Computed values

r²SCAN predicts that the (100) face of Ti2Te (space group Pnma) has a surface energy σ of 0.94 J/m2.